m-HfO₂, complex of a Zr substitutional on Hf and an interstitial H atom (Zr_{Hf}–Hᵢ), total spin moment of 0 μB in the +1 charge state and 1 μB in the 0 charge state; DD-r2SCAN (remark: one charge is never the lowest (negative U); the host also self-traps holes; such values missed their lab check); emission width at 0 K (hole capture at charge 0): 0.55 eV